Relaxed structures from a DFT study of interstitial H in amorphous In-Ga-Mg oxide (In:Ga:Mg = 1:1:1)

They can include metastable forms and reference structures, such as a clean host or a free molecule. Learned potentials proposed many of the starting structures, and made any amorphous part.

A periodic cell (Ga22HIn22Mg22O88, charge +1), relaxed in r2SCAN:
155
Lattice="12.4633 0 0 0 12.4633 0 0 0 12.4633" pbc="T T T"
Ga 2.869 4.195 0.038
Mg 4.004 7.685 0.013
O 10.751 9.851 0.14
Mg 9.207 3.841 0.187
O 6.318 11.249 0.217
In 4.202 11.391 0.172
O 8.47 0.852 0.598
Ga 11.73 0.872 0.852
O 0.584 11.714 0.852
Mg 6.635 9.449 0.954
O 4.512 9.453 0.972
O 10.743 2.595 1.082
O 0.229 5.332 1.081
Mg 8.402 7.173 1.098
O 0.402 8.144 1.295
O 0.758 1.822 1.413
O 5.749 1.439 1.671
O 6.039 4.729 1.707
Mg 1.976 6.209 1.715
O 2.635 4.291 1.825
O 3.305 12.19 1.829
Mg 9.935 9.753 2.015
In 7.138 12.238 1.956
Ga 9.369 1.638 2.101
O 3.747 7.213 2.102
In 0.595 10.051 2.105
Ga 1.641 0.433 2.202
O 8.6 3.413 2.204
In 12.41 3.6 2.202
O 9.874 7.753 2.239
O 6.859 7.914 2.216
O 10.635 0.201 2.278
Mg 11.714 6.745 2.278
O 8.047 10.347 2.252
Ga 3.997 8.981 2.683
In 5.564 6.363 2.823
In 6.631 3.025 2.889
O 11.047 4.976 3.135
O 2.323 9.462 3.284
O 11.336 10.1 3.326
In 4.312 0.713 3.414
O 8.099 1.062 3.397
O 1.083 6.552 3.511
O 2.406 1.575 3.626
Mg 2.805 3.655 3.613
O 0.808 11.855 3.562
O 5.879 11.94 3.771
O 4.798 2.738 3.89
In 7.175 9.325 3.865
Ga 11.371 11.994 3.869
In 9.337 4.249 4.034
Ga 9.547 7.32 4.049
O 8.28 6.048 4.093
O 0.772 3.651 4.191
O 5.095 9.226 4.155
Ga 1.807 7.948 4.397
O 11.241 7.297 4.673
O 11.536 1.249 4.755
O 5.572 6.483 4.814
O 7.524 3.525 4.921
O 8.964 8.889 4.928
Mg 1.805 10.895 4.925
In 12.22 5.404 4.968
Mg 7.274 0.318 5.076
In 0.993 1.801 5.204
Mg 11.411 9.185 5.248
O 3.165 4.447 5.408
O 0.909 9.244 5.426
O 3.472 11.771 5.416
Mg 6.916 5.376 5.492
Mg 5.163 10.781 5.456
O 10.497 11.347 5.499
O 7.276 10.818 5.607
O 3.02 7.593 5.677
In 4.382 2.869 5.927
O 10.419 4.493 5.866
Mg 4.927 7.898 5.952
Ga 9.009 10.432 6.034
Mg 10.412 0.803 6.248
O 5.776 1.18 6.333
O 8.507 0.871 6.633
O 2.585 1.922 6.654
O 0.998 12.12 6.722
O 0.648 5.87 6.828
In 7.457 2.682 6.898
In 2.839 5.834 6.851
Ga 2.799 0.079 6.963
O 5.734 4.043 7
O 5.243 9.551 7.033
O 7.884 5.907 7.066
Ga 9.481 5.07 7.331
O 11.554 8.927 7.3
In 1.152 8.727 7.453
O 5.156 6.937 7.912
O 9.04 10.399 7.884
Mg 6.845 10.073 8.043
Ga 5.721 0.625 8.133
O 10.99 0.921 8.085
O 8.92 3.51 8.216
O 2.518 7.392 8.269
O 4.008 12.419 8.349
Ga 12.242 5.425 8.386
Ga 0.048 12.381 8.377
O 10.491 5.993 8.54
Ga 6.729 6.214 8.46
O 2.356 10.037 8.548
Mg 8.861 0.014 8.569
O 12.251 3.571 8.644
Mg 4.259 8.707 8.624
Ga 10.662 9.692 8.666
O 2.991 4.665 8.796
O 6.907 11.903 8.755
O 6.285 2.191 8.94
In 4.897 3.814 8.963
Mg 10.546 2.623 9.195
O 1.416 0.791 9.36
In 1.584 2.953 9.377
O 11.772 11.022 9.387
O 7.828 7.186 9.61
O 6.49 4.842 9.774
O 3.533 2.225 9.873
Mg 7.825 3.098 9.881
O 6.093 9.521 9.877
Ga 3.203 0.297 9.994
O 9.017 1.489 9.992
O 0.488 6.069 9.96
In 2.515 6.437 10.108
O 10.131 8.689 10.103
Ga 2.199 9.717 10.344
In 9.606 6.376 10.481
H 3.783 2.665 10.742
O 3.421 8.364 10.658
Mg 6.599 11.346 10.667
Ga 6.77 8.095 10.791
O 8.66 11.32 10.806
O 10.323 4.165 10.909
O 4.936 0.328 11.078
O 2.748 11.335 11.11
O 0.624 9.394 11.184
O 1.464 3.649 11.38
Ga 9.344 9.724 11.382
Mg 12.192 11.165 11.439
Ga 9.333 0.477 11.479
In 12.179 4.934 11.584
O 11.154 0.364 11.665
O 7.389 3.169 11.807
O 4.509 3.597 11.777
O 11.031 6.811 11.943
O 5.735 7.047 11.879
In 6.374 5.056 12.045
In 5.804 1.91 12.141
O 2.841 6.061 12.139
Ga 11.941 8.352 12.14
O 7.988 8.7 12.147
O 8.418 5.71 12.289

A periodic cell (Ga22HIn22Mg22O88, charge +1), relaxed in HSE06:
155
Lattice="12.4633 0 0 0 12.4633 0 0 0 12.4633" pbc="T T T"
Ga 2.873 4.213 0.043
Mg 4.009 7.671 -0.001
O 10.742 9.848 0.141
Mg 9.204 3.844 0.187
O 6.313 11.252 0.227
In 4.213 11.393 0.169
O 8.482 0.846 0.605
Ga 11.723 0.874 0.867
O 0.58 11.709 0.865
O 4.503 9.453 0.959
Mg 6.636 9.453 0.954
O 10.738 2.599 1.091
O 0.226 5.333 1.084
Mg 8.399 7.178 1.102
O 0.387 8.159 1.299
O 0.741 1.821 1.434
O 5.771 1.457 1.665
O 6.059 4.747 1.713
Mg 1.975 6.209 1.724
O 2.654 4.315 1.827
O 3.311 12.226 1.795
Mg 9.936 9.746 2.024
In 7.145 12.242 1.956
Ga 9.364 1.639 2.103
O 3.754 7.212 2.092
In 0.591 10.052 2.112
Ga 1.642 0.431 2.197
O 8.603 3.412 2.214
In 12.392 3.607 2.193
O 9.877 7.75 2.242
O 6.859 7.918 2.213
O 10.647 0.225 2.309
Mg 11.72 6.748 2.279
O 8.047 10.351 2.252
Ga 3.994 8.979 2.669
In 5.565 6.374 2.816
In 6.638 3.041 2.886
O 11.042 4.983 3.137
O 2.318 9.449 3.275
O 11.343 10.103 3.33
In 4.33 0.744 3.359
O 8.092 1.064 3.391
O 1.069 6.562 3.51
O 2.421 1.574 3.609
Mg 2.8 3.663 3.604
O 0.821 11.849 3.562
O 5.864 11.959 3.753
O 4.808 2.746 3.877
In 7.17 9.329 3.853
Ga 11.386 11.995 3.883
In 9.328 4.267 4.029
O 8.294 6.059 4.1
Ga 9.554 7.333 4.053
O 5.101 9.233 4.128
O 0.761 3.655 4.164
Ga 1.816 7.94 4.401
O 11.237 7.304 4.696
O 11.576 1.224 4.801
O 5.598 6.495 4.799
O 7.524 3.536 4.916
O 8.94 8.889 4.92
Mg 1.821 10.88 4.911
In 12.2 5.401 4.956
Mg 7.263 0.322 5.065
In 1.015 1.825 5.176
Mg 11.433 9.188 5.262
O 3.156 4.426 5.408
O 0.934 9.234 5.441
Mg 5.162 10.772 5.442
O 3.468 11.733 5.433
Mg 6.928 5.386 5.485
O 10.488 11.34 5.491
O 3.042 7.544 5.646
O 7.274 10.826 5.571
In 4.379 2.856 5.905
O 10.399 4.497 5.855
Mg 4.933 7.875 5.962
Ga 8.996 10.433 6.021
Mg 10.417 0.784 6.26
O 5.779 1.183 6.328
O 8.506 0.88 6.624
O 2.588 1.891 6.6
O 0.626 5.779 6.815
In 2.785 5.815 6.831
O 1.008 12.069 6.783
In 7.448 2.683 6.882
Ga 2.796 0.06 6.958
O 5.716 4.021 6.987
O 5.254 9.542 7.024
O 7.873 5.892 7.077
Ga 9.472 5.059 7.33
O 11.57 8.955 7.314
In 1.154 8.791 7.479
O 5.167 6.95 7.931
O 9.034 10.409 7.869
Ga 5.718 0.627 8.123
O 10.984 0.91 8.093
Mg 6.832 10.073 8.06
O 8.906 3.498 8.207
O 2.473 7.38 8.236
Ga 12.233 5.387 8.388
Ga 0.053 12.391 8.4
O 4.001 12.45 8.352
O 10.487 5.961 8.546
Ga 6.728 6.212 8.472
Mg 8.844 0.028 8.555
Mg 4.244 8.698 8.605
O 2.4 10.017 8.575
O 12.25 3.541 8.676
Ga 10.653 9.714 8.667
O 2.99 4.665 8.793
O 6.899 11.905 8.756
O 6.276 2.193 8.922
In 4.891 3.814 8.938
Mg 10.534 2.609 9.182
O 1.417 0.807 9.393
In 1.574 2.958 9.435
O 11.773 11.028 9.401
O 7.833 7.156 9.635
O 6.466 4.833 9.77
O 3.534 2.246 9.89
Mg 7.806 3.085 9.871
O 0.502 6.029 9.949
O 6.115 9.521 9.891
Ga 3.211 0.313 10.001
O 9.015 1.488 9.996
In 2.514 6.437 10.082
O 10.112 8.708 10.091
Ga 2.218 9.717 10.368
In 9.612 6.361 10.488
O 3.418 8.343 10.644
Mg 6.606 11.348 10.673
H 3.794 2.686 10.751
Ga 6.779 8.089 10.796
O 8.654 11.323 10.823
O 10.33 4.188 10.931
O 4.942 0.346 11.093
O 2.78 11.335 11.109
O 0.634 9.406 11.194
O 1.456 3.65 11.414
Ga 9.338 9.725 11.384
Mg 12.183 11.166 11.448
Ga 9.334 0.476 11.481
In 12.184 4.948 11.588
O 11.148 0.358 11.687
O 7.38 3.169 11.799
O 4.507 3.599 11.798
O 11.051 6.825 11.91
O 5.741 7.037 11.873
In 6.386 5.057 12.046
In 5.79 1.928 12.146
O 2.833 6.066 12.116
Ga 11.942 8.367 12.145
O 7.986 8.703 12.152
O 8.42 5.712 12.3

A periodic cell (Ga22HIn22Mg22O88, net moment 1 μB), relaxed in r2SCAN:
155
Lattice="12.4633 0 0 0 12.4633 0 0 0 12.4633" pbc="T T T"
Mg 4.009 7.693 0
H 2.732 1.946 0.084
O 10.762 9.851 0.127
In 4.21 11.402 0.145
Mg 9.2 3.827 0.187
O 6.322 11.229 0.204
O 8.519 0.825 0.609
Ga 11.732 0.863 0.851
Mg 6.638 9.436 0.931
O 0.595 11.709 0.853
O 4.508 9.458 0.96
O 10.753 2.589 1.082
O 0.229 5.336 1.089
Mg 8.421 7.179 1.086
O 0.405 8.146 1.295
O 0.76 1.813 1.41
O 5.725 1.466 1.615
O 6.077 4.742 1.731
Mg 1.998 6.191 1.694
O 2.688 4.285 1.792
O 3.314 12.149 1.836
In 7.122 12.259 1.91
Mg 9.945 9.763 2.002
Ga 9.378 1.633 2.104
O 3.762 7.218 2.103
In 0.61 10.047 2.108
Ga 1.656 0.419 2.189
O 8.617 3.41 2.216
In 12.411 3.599 2.195
O 9.887 7.758 2.233
O 6.882 7.922 2.216
O 8.059 10.366 2.226
O 10.65 0.2 2.289
Mg 11.734 6.746 2.299
Ga 4.004 8.992 2.673
In 5.579 6.376 2.824
In 6.634 3.018 2.878
O 11.056 4.966 3.148
O 2.329 9.453 3.287
O 11.345 10.099 3.323
In 4.316 0.717 3.408
O 8.08 1.072 3.378
O 1.104 6.54 3.502
O 2.415 1.579 3.587
Mg 2.837 3.657 3.599
O 0.82 11.855 3.566
O 5.887 11.948 3.746
In 7.189 9.363 3.841
O 4.816 2.73 3.917
Ga 11.386 11.995 3.873
Ga 9.554 7.32 4.037
In 9.346 4.232 4.053
O 8.3 6.039 4.096
O 5.111 9.231 4.141
O 0.795 3.647 4.172
Ga 1.834 7.928 4.398
O 11.256 7.287 4.646
O 11.547 1.257 4.748
O 5.59 6.478 4.816
O 7.522 3.519 4.946
O 8.979 8.895 4.912
Mg 1.8 10.885 4.94
In 12.247 5.394 4.973
Mg 7.267 0.348 5.073
In 1.014 1.79 5.179
Mg 11.417 9.171 5.233
O 3.17 4.449 5.408
O 0.915 9.217 5.42
Mg 5.173 10.789 5.447
O 3.475 11.759 5.393
Mg 6.941 5.376 5.481
O 10.501 11.362 5.491
O 7.289 10.835 5.569
O 3.048 7.577 5.672
O 10.442 4.482 5.873
Mg 4.952 7.9 5.944
In 4.386 2.883 5.974
Ga 9.014 10.441 6.017
Mg 10.406 0.826 6.234
O 5.766 1.172 6.349
O 8.505 0.893 6.622
O 2.586 1.886 6.613
O 1.005 12.086 6.702
O 0.677 5.868 6.831
In 2.908 5.827 6.886
Ga 2.809 0.053 6.96
In 7.419 2.693 6.951
O 5.263 9.555 7.018
O 5.691 4.025 7.12
O 7.887 5.869 7.071
Ga 9.493 5.048 7.34
O 11.539 8.916 7.279
In 1.135 8.699 7.452
O 5.163 6.947 7.883
O 9.033 10.392 7.863
Mg 6.855 10.065 8.048
O 10.991 0.91 8.064
Ga 5.702 0.61 8.155
O 8.945 3.493 8.228
O 2.529 7.408 8.265
O 4.021 12.313 8.33
Ga 12.274 5.404 8.39
Ga 6.692 6.138 8.449
Ga 0.045 12.359 8.356
O 10.514 5.976 8.534
O 2.327 10.033 8.527
Mg 8.861 0.032 8.55
Mg 4.26 8.708 8.604
Ga 10.648 9.681 8.647
O 12.295 3.559 8.678
O 6.922 11.893 8.739
O 3.007 4.717 8.826
O 6.339 2.142 8.97
Mg 10.578 2.611 9.192
In 4.844 3.705 9.194
O 1.368 0.738 9.374
In 1.641 2.919 9.401
O 11.747 11.006 9.371
O 7.813 7.147 9.589
O 3.524 2.173 9.742
O 6.516 4.807 9.779
Mg 7.848 3.082 9.905
O 6.112 9.522 9.871
Ga 3.215 0.349 9.965
O 9.057 1.483 9.994
O 0.481 6.104 9.96
In 2.518 6.444 10.104
O 10.111 8.677 10.08
Ga 2.216 9.737 10.327
In 9.607 6.371 10.465
O 3.437 8.38 10.643
Mg 6.607 11.363 10.658
Ga 6.785 8.088 10.769
O 8.668 11.316 10.803
O 10.327 4.17 10.916
O 4.974 0.311 11.052
O 2.762 11.356 11.085
O 0.644 9.401 11.182
O 1.458 3.677 11.386
Ga 9.355 9.722 11.371
Mg 12.223 11.178 11.409
Ga 9.348 0.468 11.476
In 12.185 4.953 11.581
O 11.171 0.356 11.663
O 4.604 3.805 11.702
O 7.382 3.139 11.828
O 11.032 6.824 11.931
O 5.757 7.074 11.894
In 6.402 5.072 12.049
In 5.658 1.994 12.07
O 2.818 6.089 12.145
Ga 11.957 8.357 12.136
O 8.007 8.691 12.134
O 8.438 5.707 12.295
Ga 2.916 4.195 12.45

A periodic cell (Ga22HIn22Mg22O88, net moment 1 μB), relaxed in HSE06:
155
Lattice="12.4633 0 0 0 12.4633 0 0 0 12.4633" pbc="T T T"
O 10.754 9.849 0.129
In 4.223 11.41 0.147
Mg 9.2 3.837 0.188
O 6.319 11.236 0.219
O 8.524 0.823 0.616
Ga 11.723 0.866 0.87
Mg 6.64 9.443 0.934
O 4.5 9.461 0.949
O 0.589 11.703 0.871
O 10.745 2.595 1.092
O 0.228 5.336 1.09
Mg 8.414 7.185 1.093
O 0.391 8.161 1.299
O 0.742 1.812 1.435
O 5.744 1.483 1.612
O 6.099 4.762 1.743
Mg 1.997 6.194 1.705
O 2.703 4.307 1.791
O 3.319 12.183 1.809
In 7.13 12.264 1.915
Mg 9.946 9.755 2.012
Ga 9.37 1.638 2.106
O 3.769 7.22 2.097
In 0.605 10.047 2.118
Ga 1.655 0.419 2.188
O 8.62 3.413 2.228
In 12.395 3.606 2.185
O 9.89 7.756 2.235
O 6.881 7.93 2.215
O 8.061 10.372 2.23
O 10.655 0.225 2.32
Mg 11.738 6.748 2.292
Ga 4 8.994 2.662
In 5.58 6.391 2.821
In 6.639 3.035 2.877
O 11.051 4.975 3.148
O 2.324 9.442 3.279
O 11.351 10.104 3.328
In 4.336 0.75 3.352
O 8.069 1.08 3.374
O 1.091 6.553 3.503
O 2.432 1.579 3.576
Mg 2.833 3.666 3.587
O 0.829 11.851 3.569
O 5.872 11.968 3.731
In 7.184 9.368 3.833
O 4.825 2.738 3.905
Ga 11.398 11.997 3.887
In 9.337 4.254 4.047
Ga 9.563 7.336 4.042
O 0.784 3.653 4.146
O 8.316 6.055 4.104
O 5.116 9.239 4.117
Ga 1.843 7.924 4.402
O 11.252 7.296 4.673
O 11.586 1.236 4.795
O 5.619 6.494 4.805
O 7.523 3.535 4.944
O 8.956 8.898 4.905
Mg 1.809 10.877 4.934
In 12.226 5.393 4.96
Mg 7.257 0.351 5.064
In 1.035 1.819 5.153
Mg 11.438 9.175 5.248
O 3.161 4.425 5.406
O 0.939 9.21 5.437
Mg 5.169 10.78 5.435
O 3.47 11.724 5.413
Mg 6.958 5.394 5.473
O 7.287 10.843 5.537
O 10.491 11.357 5.485
O 3.069 7.527 5.641
O 10.422 4.489 5.862
In 4.382 2.869 5.951
Mg 4.956 7.877 5.961
Ga 9.001 10.443 6.006
Mg 10.411 0.807 6.247
O 5.772 1.174 6.342
O 8.505 0.902 6.615
O 2.588 1.859 6.57
O 0.655 5.77 6.818
O 1.018 12.034 6.763
In 7.412 2.696 6.937
In 2.843 5.805 6.864
Ga 2.808 0.036 6.957
O 5.271 9.549 7.011
O 5.669 3.996 7.111
O 7.877 5.854 7.085
Ga 9.486 5.04 7.34
O 11.555 8.945 7.295
In 1.137 8.772 7.48
O 9.028 10.399 7.85
O 5.179 6.967 7.908
Ga 5.707 0.612 8.142
O 10.99 0.901 8.072
Mg 6.84 10.063 8.066
O 8.936 3.483 8.22
O 2.482 7.4 8.228
O 4.02 12.342 8.332
Ga 12.266 5.369 8.395
Ga 0.053 12.368 8.383
Mg 8.843 0.047 8.54
O 10.512 5.947 8.541
Ga 6.694 6.143 8.466
Mg 4.24 8.7 8.585
O 2.375 10.016 8.556
O 12.296 3.533 8.716
Ga 10.637 9.703 8.651
O 6.917 11.893 8.741
O 3.009 4.726 8.823
O 6.342 2.141 8.951
Mg 10.569 2.596 9.178
In 4.842 3.703 9.155
O 1.371 0.75 9.409
O 11.749 11.011 9.385
In 1.637 2.922 9.456
O 7.822 7.118 9.62
O 3.527 2.192 9.735
O 6.489 4.799 9.777
Mg 7.836 3.073 9.896
O 0.497 6.07 9.95
O 6.137 9.523 9.889
Ga 3.228 0.365 9.97
O 9.058 1.483 9.999
In 2.519 6.449 10.077
O 10.094 8.696 10.072
Ga 2.236 9.739 10.354
In 9.616 6.355 10.476
O 3.436 8.359 10.626
Mg 6.613 11.366 10.665
Ga 6.795 8.082 10.778
O 8.662 11.32 10.823
O 10.338 4.197 10.941
O 4.987 0.333 11.066
O 2.803 11.354 11.084
O 0.654 9.415 11.193
O 1.464 3.676 11.421
Ga 9.348 9.723 11.375
Mg 12.209 11.176 11.424
Ga 9.348 0.468 11.481
In 12.198 4.963 11.583
O 11.164 0.351 11.688
O 4.604 3.798 11.746
O 7.382 3.145 11.819
O 11.055 6.838 11.902
O 5.761 7.064 11.89
In 5.664 2.007 12.075
In 6.405 5.07 12.053
O 2.807 6.107 12.126
Ga 11.958 8.372 12.141
O 8.005 8.695 12.142
H 2.64 1.728 12.323
O 8.436 5.712 12.306
Ga 2.923 4.233 12.454
Mg 4.016 7.687 12.451

A periodic cell (Ga22HIn22Mg22O88, charge -1), relaxed in r2SCAN:
155
Lattice="12.4633 0 0 0 12.4633 0 0 0 12.4633" pbc="T T T"
Ga 2.918 4.072 0
Mg 3.997 7.668 -0.001
O 10.764 9.852 0.134
In 4.21 11.402 0.13
Mg 9.146 3.786 0.187
O 6.325 11.218 0.209
H 3.48 2.234 0.256
O 8.566 0.819 0.623
O 0.61 11.7 0.849
Ga 11.739 0.863 0.856
O 4.498 9.45 0.949
Mg 6.628 9.424 0.922
O 10.758 2.585 1.092
O 0.184 5.348 1.087
Mg 8.417 7.176 1.078
O 0.387 8.143 1.295
O 0.758 1.8 1.43
O 5.769 1.455 1.661
O 6.037 4.736 1.707
Mg 1.979 6.186 1.657
O 2.622 4.297 1.805
O 3.323 12.097 1.851
In 7.147 12.266 1.891
Mg 9.948 9.754 2.007
Ga 9.402 1.624 2.124
O 3.756 7.217 2.113
In 0.612 10.044 2.102
Ga 1.682 0.416 2.179
O 8.618 3.404 2.216
In 12.442 3.603 2.188
O 9.877 7.749 2.238
O 6.882 7.921 2.219
O 8.065 10.363 2.222
O 10.67 0.181 2.291
Mg 11.721 6.74 2.309
Ga 4 8.996 2.665
In 5.576 6.373 2.818
In 6.641 3.034 2.865
O 11.061 4.949 3.161
In 4.364 0.754 3.334
O 2.323 9.441 3.288
O 11.353 10.088 3.328
O 8.123 1.044 3.393
O 1.093 6.535 3.499
O 2.446 1.57 3.58
Mg 2.835 3.661 3.599
O 0.83 11.855 3.567
In 7.181 9.38 3.837
O 5.891 11.944 3.753
O 4.819 2.765 3.913
Ga 11.397 11.986 3.878
Ga 9.533 7.309 4.043
In 9.348 4.224 4.059
O 8.285 6.021 4.093
O 5.104 9.23 4.14
O 0.795 3.63 4.183
Ga 1.837 7.914 4.393
O 11.236 7.274 4.651
O 11.551 1.244 4.755
O 5.585 6.474 4.812
O 7.531 3.503 4.943
O 8.969 8.893 4.909
Mg 1.802 10.862 4.931
In 12.245 5.38 4.974
Mg 7.269 0.345 5.069
In 1.029 1.761 5.164
Mg 11.415 9.157 5.236
O 3.155 4.441 5.413
O 0.911 9.198 5.421
Mg 5.165 10.795 5.446
O 3.456 11.716 5.426
Mg 6.907 5.344 5.498
O 10.504 11.35 5.496
O 7.288 10.832 5.577
O 3.042 7.573 5.684
O 10.447 4.466 5.88
Mg 4.952 7.898 5.943
In 4.38 2.874 5.973
Ga 9.013 10.437 6.021
Mg 10.406 0.82 6.238
O 5.759 1.161 6.334
O 8.505 0.887 6.621
O 2.59 1.866 6.606
O 0.985 12.091 6.708
O 0.662 5.888 6.832
In 2.897 5.814 6.89
Ga 2.797 0.031 6.97
In 7.41 2.686 6.957
O 7.908 5.89 7.045
O 5.264 9.551 7.019
O 5.697 4.05 7.075
Ga 9.488 5.03 7.341
O 11.541 8.909 7.284
In 1.139 8.657 7.45
O 5.184 6.952 7.887
O 9.037 10.394 7.867
Ga 5.686 0.613 8.145
O 10.976 0.91 8.076
Mg 6.846 10.08 8.054
O 8.937 3.481 8.231
O 2.534 7.38 8.287
O 4.016 12.298 8.334
Ga 12.269 5.401 8.394
Ga 6.728 6.159 8.435
Ga 0.041 12.37 8.364
O 10.504 5.963 8.538
O 2.324 10.005 8.519
Mg 8.86 0.042 8.552
Mg 4.252 8.692 8.604
O 12.292 3.557 8.678
Ga 10.656 9.686 8.65
O 6.923 11.911 8.735
O 2.989 4.702 8.796
O 6.324 2.161 8.91
Mg 10.561 2.626 9.205
In 4.856 3.753 9.206
O 1.376 0.738 9.374
In 1.647 2.912 9.411
O 11.755 11.011 9.376
O 7.824 7.186 9.584
O 3.544 2.177 9.733
O 6.605 4.806 9.724
Mg 7.795 3.045 9.936
O 6.112 9.553 9.877
Ga 3.237 0.351 9.978
O 9.049 1.488 10.008
O 0.465 6.117 9.958
In 2.516 6.397 10.135
O 10.125 8.688 10.085
Ga 2.219 9.718 10.323
In 9.591 6.354 10.464
O 3.441 8.363 10.64
Mg 6.599 11.414 10.667
Ga 6.787 8.12 10.765
O 8.67 11.323 10.802
O 10.303 4.155 10.921
O 4.969 0.301 11.041
O 2.741 11.345 11.081
O 0.642 9.39 11.181
O 1.427 3.687 11.371
Ga 9.362 9.731 11.372
Mg 12.253 11.183 11.409
Ga 9.36 0.467 11.482
O 4.579 4.078 11.476
In 12.172 4.949 11.578
O 11.187 0.355 11.661
O 7.233 3.093 11.851
O 11.009 6.826 11.925
O 5.776 7.115 11.907
In 6.397 5.09 12.007
In 5.311 2.109 12.148
Ga 11.947 8.351 12.129
O 8.021 8.694 12.136
O 2.771 6.08 12.176
O 8.43 5.689 12.296

A periodic cell (Ga22HIn22Mg22O88, charge -1), relaxed in HSE06:
155
Lattice="12.4633 0 0 0 12.4633 0 0 0 12.4633" pbc="T T T"
O 10.754 9.846 0.137
In 4.224 11.414 0.13
Mg 9.14 3.791 0.191
O 6.323 11.229 0.225
H 3.515 2.178 0.261
O 8.574 0.812 0.633
Ga 11.734 0.857 0.87
Mg 6.631 9.434 0.924
O 4.491 9.455 0.932
O 0.604 11.693 0.86
O 10.75 2.584 1.102
O 0.191 5.334 1.089
Mg 8.407 7.179 1.084
O 0.374 8.156 1.294
O 0.742 1.798 1.447
O 5.802 1.473 1.661
O 6.065 4.763 1.718
Mg 1.982 6.188 1.662
O 2.682 4.328 1.791
O 3.329 12.116 1.832
In 7.156 12.269 1.902
Mg 9.948 9.744 2.017
Ga 9.396 1.621 2.129
O 3.762 7.224 2.102
In 0.605 10.042 2.106
Ga 1.684 0.414 2.173
O 8.621 3.399 2.23
In 12.405 3.599 2.179
O 9.88 7.742 2.239
O 6.879 7.927 2.215
O 8.066 10.364 2.228
O 10.683 0.201 2.319
Mg 11.727 6.737 2.295
Ga 3.997 9.002 2.647
In 5.57 6.389 2.813
In 6.642 3.057 2.862
O 11.048 4.959 3.158
In 4.384 0.791 3.276
O 2.316 9.428 3.276
O 11.36 10.088 3.332
O 8.128 1.038 3.396
O 1.079 6.544 3.495
O 2.461 1.571 3.56
Mg 2.837 3.669 3.577
O 0.84 11.849 3.564
O 5.875 11.97 3.744
In 7.177 9.377 3.828
O 4.827 2.775 3.903
Ga 11.411 11.986 3.892
Ga 9.544 7.322 4.046
O 0.784 3.636 4.143
In 9.333 4.242 4.056
O 8.3 6.036 4.101
O 5.109 9.242 4.109
Ga 1.845 7.905 4.394
O 11.234 7.28 4.679
O 11.592 1.223 4.799
O 5.614 6.493 4.799
O 7.525 3.518 4.941
O 8.95 8.893 4.9
Mg 1.818 10.845 4.907
In 12.223 5.376 4.957
Mg 7.26 0.349 5.063
In 1.052 1.792 5.132
Mg 11.438 9.158 5.249
O 3.14 4.415 5.408
O 0.937 9.19 5.435
Mg 5.164 10.788 5.43
O 3.449 11.673 5.448
Mg 6.922 5.362 5.489
O 7.287 10.838 5.545
O 10.494 11.346 5.487
O 3.064 7.517 5.647
O 10.426 4.467 5.867
In 4.375 2.864 5.953
Mg 4.955 7.874 5.96
Ga 9.001 10.438 6.007
Mg 10.409 0.805 6.248
O 5.761 1.168 6.332
O 8.503 0.9 6.615
O 2.59 1.835 6.559
O 0.639 5.775 6.817
O 0.991 12.039 6.772
In 7.395 2.69 6.948
In 2.828 5.792 6.868
Ga 2.789 0.01 6.966
O 5.272 9.545 7.008
O 5.67 4.025 7.077
O 7.898 5.875 7.057
Ga 9.479 5.017 7.34
O 11.558 8.939 7.298
In 1.143 8.75 7.478
O 5.2 6.974 7.912
O 9.032 10.399 7.851
Ga 5.685 0.614 8.138
O 10.967 0.9 8.085
Mg 6.833 10.081 8.066
O 8.924 3.47 8.224
O 2.482 7.38 8.242
O 4.01 12.325 8.333
Ga 12.259 5.361 8.397
Ga 6.729 6.16 8.449
Ga 0.043 12.38 8.39
Mg 8.842 0.06 8.539
O 10.5 5.929 8.546
Mg 4.238 8.688 8.587
O 2.376 10 8.552
O 12.289 3.526 8.72
Ga 10.643 9.706 8.652
O 6.917 11.911 8.733
O 2.99 4.718 8.797
O 6.319 2.159 8.902
Mg 10.547 2.612 9.198
In 4.847 3.753 9.192
O 1.371 0.747 9.414
O 11.753 11.014 9.388
In 1.638 2.91 9.462
O 7.835 7.155 9.613
O 3.537 2.19 9.728
O 6.584 4.797 9.721
Mg 7.775 3.034 9.932
O 0.475 6.082 9.946
O 6.136 9.552 9.889
Ga 3.246 0.36 9.982
O 9.045 1.488 10.017
In 2.509 6.413 10.101
O 10.111 8.706 10.079
Ga 2.24 9.725 10.353
In 9.598 6.332 10.476
O 3.44 8.345 10.619
Mg 6.602 11.416 10.671
Ga 6.798 8.112 10.77
O 8.664 11.325 10.821
O 10.312 4.175 10.947
O 4.981 0.306 11.04
O 2.769 11.348 11.089
O 0.651 9.399 11.186
O 1.432 3.69 11.401
Ga 9.354 9.731 11.376
Mg 12.242 11.181 11.415
Ga 9.357 0.464 11.486
O 4.578 4.084 11.487
In 12.182 4.956 11.58
O 11.179 0.347 11.682
O 7.221 3.095 11.848
O 11.033 6.832 11.898
O 5.779 7.102 11.897
In 6.4 5.087 12.007
Ga 11.945 8.364 12.13
O 8.017 8.696 12.143
In 5.304 2.111 12.152
O 2.75 6.106 12.15
O 8.428 5.691 12.307
Mg 4.004 7.664 12.446
Ga 2.929 4.136 12.45
